Simulation summary

| Crystal | Space group | Case | Functional | Computed electronic band gap [eV] |
|---|---|---|---|---|
| Cd2Hg2SeS2Te | Pm | +2% strain applied along the [010] axis | hybrid DFT (HSE06) | 0.40 |